Computed values

amorphous In-Zn oxide (In:Zn = 1:2), O atom (bonded to 1 In and 3 Zn; 3.89 Å from the defect) at an O vacancy (charge +2; the missing O was bonded to 2 In and 1 Zn; nearest metals In at 2.1 Å, Zn at 2.2 Å, In at 2.3 Å, Zn at 2.6 Å and Zn at 3.2 Å)
functional: r²SCAN
remark: such values missed their lab check; a learned potential made the glass
¹⁷O quadrupolar coupling constant C_Q: 3.10 MHz
EFG asymmetry parameter η: 0.47

amorphous Ga2O3, O atom (bonded to 3 Ga at 1.87 to 1.91 Å) (the higher in coupling of 2 such), defect-free, quenched sample 7
functional: HSE06 on r2SCAN geometries
remark: such values missed their lab check; a learned potential made the glass
¹⁷O quadrupolar coupling constant C_Q: 7.16 MHz

Sn substituted at the W position in non-crystalline WSi2, site-averaged
functional: r²SCAN
remark: not checked against measurements; a learned potential made the glass; sites were chosen for an easy hop of the host's atom
Em into a neighbouring V_W: 0.90 eV

amorphous SiO2 slab bearing 4.1 OH per square nanometer of surface, band of the bend of OH bonded to Si (mixed with the Si-O stretch of OH bonded to Si; O-C stretch of CH3 bonded to O; 2 modes per cell) at the reacting site after the step O-H* + Si(nPr)(OMe)3 → O-Si(nPr)(OMe)2* + MeOH, cell covering 1.5 square nanometres
functional: rev-vdW-DF2
remark: not checked against measurements; one small patch, and a learned potential made the glass; the product may have lower forms
infrared intensity I⊥ (per cell, field perpendicular to the surface plane): 42 km/mol

bare anatase TiO2(001), etch step CF3I(g) → CF3 (on 1 O and 1 Ti) + I (on 1 Ti), with the surface's Ti-O parted (CF3I breaking its C-I bond), simulation cell with a 1.28 nm² cross-section parallel to the surface
functional: HSE06-D3(BJ)//r2SCAN+rVV10
remark: not checked against measurements; the surface is metastable, as it has a lower form
adsorption energy before reaction (negative if bound): -1.07 eV
E(product) − E(separated reactants): -2.87 eV

aqueous-phase reaction in which the ClO⁻ anion oxidizes the Si-H bond of a Si(SiH3)2(OH)-H cluster used to model silicon, 3 extra explicit H2O, [etchant] = 1 M, multistep oxidation pathway
functional: LC-ωPBE-D3(BJ)/SMD//B3LYP-D4
remark: this method missed its lab check
reactant-complex free energy at 25 °C, referenced to the free reactants: 18.3 kJ/mol
Gibbs energy of activation Δ‡G for TS1 measured from the isolated reactants (formation of the Si-O bond, 25 °C): 35.0 kJ/mol
ΔG of the adduct intermediate with respect to the separate reactants at 25 °C: 32.3 kJ/mol
second-transition-state Gibbs free energy relative to the reactant asymptote, H-O forms, Si-H breaks and O-Cl breaks, 25 °C: 95.5 kJ/mol
ΔG of the product complex vs. separated reactants (25 °C): -402.2 kJ/mol

SiO2/Si0.5Ge0.5(001) strained to Si, Si dangling bond (backed by two Si and one Ge, a model of the Pb1 centre) near the interface, 1.0 Å into the Si0.5Ge0.5 from interface 1, total charge 0, reaction: Si• + NH3 → Si-NH2 + H
functional: HSE
remark: one path at one site in one model; the bonds that change differ from those named; the released atom ends up bonded, not free; not checked against measurements
forward energy barrier: 1.75 eV

free monolayer of h-BN, one impact of a neutral 35 eV Ar atom, incident along the normal, aimed at a point 0.1 Å from the highest B atom, on a line that passes 0.10 Å from B at the top and 1.38 Å from N at the top, slab at 0 K, depths below the host's highest atom, negative above it
functional: r2SCAN molecular dynamics
remark: one trajectory, not a mean
projectile kinetic energy Ek at time 65.9 fs: 0.10 eV
projectile kinetic energy Ek at time 107.3 fs: 0.89 eV
projectile kinetic energy Ek at time 134.6 fs: 1.13 eV

a single Ru adatom on Pt(111) with a quarter monolayer of S
functional: RPBE
remark: the same calculation in r2SCAN+rVV10 missed its lab check on metal adatoms; the added element's arrangement is assumed
ΔE_ads from the free atom (negative = exothermic): -3.686 eV

reaction Ru(acac)2(CO)2* → Ru(acac)2(CO)* + CO* on Ru(10-15) precovered with 5.9 CO per nm², 1.69 nm² cell, acac: acetylacetonate
functional: harmonic transition-state theory on r2SCAN+rVV10//rev-vdW-DF2
remark: the same calculation in rev-vdW-DF2 missed its lab check on clean surfaces' barriers; may be too fast, as any rise to the separated fragments isn't counted
log10(kf/s⁻¹) at 200 °C: 12.6
log10(kf/s⁻¹) at 300 °C: 12.7
log10(kf/s⁻¹) at 400 °C: 12.7

a shorted capacitor of wurtzite Al0.67Sc0.33N (0001) between Pt(111) electrodes, 8 cation planes thick, ordered alloy with zigzag chains of the rarer cation, fcc Pt strained to fit the film, abrupt single-domain model, with Ru in place of the metal of the electrode's first plane at its top interface, at the bottom electrode
functional: PBEsol with a finer k-mesh on r2SCAN+rVV10 geometries
remark: the same calculation in r2SCAN+rVV10 missed its lab check; an electrode reconstructed; includes any change in the interface's bonding
Φn(P away from electrode) − Φn(P toward electrode): -0.39 eV

a Si dangling bond (backed by three Si) near the interface of HfSiO4 on Si(001), 0.6 Å into the Si from interface 1, the upper (001) face of Si against HfSiO4, total charge 0, reaction: Si• + HF → Si-F + H
functional: r²SCAN
remark: one path at one site in one model; the released atom ends up bonded, not free; the climb out of an intermediate well exceeds this barrier; more than one step, with one saddle converged; not checked against measurements
reverse barrier: 0.49 eV

Zn-W codoped zincblende GaN with 25% and 8.33% of the cations replaced, respectively, zero stress, one Ga32Zn12W4N48 special quasirandom structure (SQS)
functional: GGA-PBEsol
remark: the same calculation in HSE06 missed its lab check
calculated bandgap (counting any defect levels): 0.81 eV

wurtzite CdSe in P63mc, interstitial Pd, in the growth that favours it most, with chemical potentials relative to the elements of -0.16 eV for Pd
functional: r2SCAN+rVV10 with HSE06 band edges
remark: a lower state may be missing; the defect may not keep this charge in a larger cell; an unsure finite-size correction; not checked against measurements
defect formation energy at the valence band maximum (q = +3): 1.09 eV

reaction [Hg(NO3)(H2O)5]⁺ ⇌ [Hg(NO3)(OH)(H2O)2] + 2 H2O + H⁺ in aqueous solution, ligand, in any protonation state: nitrate
functional: ωB97M-V/C-PCM//B3LYP-D4 with no outer waters and a literature proton hydration energy
remark: the same calculation in ωB97M-V/SMD missed its lab check
−log Ka at 25 °C: -4.7

pristine (010) facet of Pnma NiSi (smallest lattice constant b), N atom (in C8H24N4Ta; bonded to 2 C and Ta; one of 2 alike) of reacted Ta(NMe2)5 (split into C8H24N4Ta (on Ni and Si) and C2H6N (on Ni and Si)), adsorbate coverage of 0.44 per nm²
functional: r2SCAN ΔSCF on r2SCAN+rVV10 geometries
remark: its lab check passed, but had no case like this; the thin slab distorts; the surface is metastable, as it has a lower form; other products may be lower; a charge-transfer final state, so the main line may lie higher
EB(N 1s) (EF = 0, calibrated to one experimental line): 398.53 eV

hexagonal lanthanum sesquioxide, N–Si defect pair (N_O–Si_La), charge +1, spin 1/2, on the O site with 6 La at a mean 2.73 Å, about Cs symmetry, nucleus: N with 5 La at 2.41 to 2.75 Å, part of the defect and with the most spin
functional: HSE
remark: this charge is never the stable one
l = 1 component of the spin population in the atom's PAW sphere: 0.540 electrons

TiN(111)–Hf0.5Zr0.5O2–TiN(111) sandwich structure with Hf0.5Zr0.5O2 in the orthorhombic phase, added O atom (bonded to 6 Ti at 2.21 to 2.24 Å; 3.5 Å into the electrode from the electrode's outer plane that the polarization points towards) at O on N's site (3.5 Å into the electrode from the electrode's outer plane that the polarization points towards) in a stack
functional: PBEsol ΔSCF on r2SCAN geometries
remark: atoms' shifts narrowly missed their lab check; one small model of the interface; the stack's own moments are left out
O 1s core-electron binding energy (CEBE) from the Fermi level, with one-line calibration to experiment: 531.37 eV

aq. Br2 oxidation of Cd(OH)(H2O)2-SeH (Cd-Se bond, CdSe cluster model), 3 extra explicit H2O, [etchant] = 1 M, multistep oxidation pathway
functional: LC-ωPBE-D3(BJ)/SMD//B3LYP-D4
remark: this method missed its lab check; no saddle was found, so a constrained structure stands in for it; includes the metal's uptake of water; the metal may hold too few waters
Gibbs energy of activation Δ‡G for TS1 measured from the isolated reactants (formation of the Se-Br bond, 25 °C): 8.2 kJ/mol
G_rel of the 3rd TS (Se-Br bond-forming step, T = 25 °C, zero at separated reactants): -81.5 kJ/mol

a-InZnO (In:Zn = 5:1), O atom (bonded to 3 In; 3.09 Å from the defect) at interstitial H (charge -1; as a hydroxyl; nearest metals In at 2.5 Å, In at 2.5 Å, In at 2.6 Å, In at 2.9 Å and In at 2.9 Å)
functional: r²SCAN
remark: not checked against measurements; a learned potential made the glass; the structure isn't a minimum in HSE06; it may ionize in a larger cell; metals trap two of the electrons, and in HSE06 such forms are almost never as stable as charge +1; includes a lasting rearrangement of the glass; without the cell's charged background, about 0.2 eV higher per unit of positive charge; with the core hole its sign may differ
O 1s BE shift (initial state only) vs. mean O BE of the defect-free film: -0.04 eV
change in the atom's initial-state O 1s binding energy on introducing the defect: 0.06 eV

HfZrO4 in Pc, Mg on Hf's site next to a vacancy of O, polar orthorhombic phase, Hf and Zr in alternate (001) planes, charge -1, spin 1/2, on the O site with 2 Hf and 1 Zr at a mean 2.11 Å, about C1 symmetry, nucleus: Zr with 6 O at 2.02 to 2.23 Å, with the most spin
functional: DD-PBE0 on HSE06 geometries
CQ(⁹¹Zr): -59.2 MHz
Voronoi atomic spin population ρ: 0.291 electrons

4H-carborundum, Ca-for-Si substitution (Ca_Si), 4H polytype, charge -2, on the Si site with 4 C at 1.88 to 1.89 Å, atom: Si with 4 C at 1.79 to 1.93 Å, 3.1 Å from the defect
functional: PBEsol ΔSCF on r2SCAN geometries
remark: such values missed their lab check; the frozen core may make Si's shifts 10 to 20% too large
Si 2p core-level shift relative to the same site in the perfect crystal: -0.99 eV
Si 2p core-level binding energy shift relative to the average over Si sites in the perfect crystal: -0.97 eV

surface-fluorinated bixbyite In2O3(111) (F coverage: 3.4 atoms/nm²), ligand transfer F* + AlCl(CH3)2 → CH3* + AlFCl(CH3), which hands CH3 to a top In atom (originally bonded to 3 O and 3 F; already with 2 CH3 in place of as many F; already 2.7 Å from its original site), simulation cell with a 1.78 nm² cross-section parallel to the surface
functional: RPBE//r2SCAN+rVV10
remark: r2SCAN+rVV10 missed its lab check on barriers; the barrier may be largely the molecule's release from another site
saddle-point energy relative to the separated reactants: 0.12 eV

complex of one indium vacancy and 2 additional hydrogen atoms near the boundary between an amorphous Al2O3 film and bixbyite-phase In2O3(001), 3.7 Å from interface 1, on the bixbyite In2O3 side
functional: TASK
remark: one site in one model; a metastable level in HSE06; the same calculation in HSE06 missed its lab check
ε(+2/+1) above EV of bixbyite In2O3: 0.26 eV